DFT results

| Compound | Space group | Theory | Result |
|---|---|---|---|
| MnTi | Pm-3m | r2SCAN | perceptual lightness L* 73; redness (a*) 0.00; CIELAB b* (+ yellow, − blue) -3; C* (CIELAB color) 3 |
| SnPdSc2 | P2_1/m | r2SCAN | Sc–Pd nearest-neighbor distance 2.80 Å; Pd–Sn nearest-neighbor distance 2.85 Å |
| PtIr2Ca2 | Immm | r2SCAN | width of the hyperbolic frequency range 0.79 eV; mean interband ε″ (800–2500 nm) 14 |
| Ag3Zr4 | I4/mmm | r2SCAN | shortest Ag–Ag distance 2.84 Å; Zr–Ag nearest-neighbor distance 2.93 Å |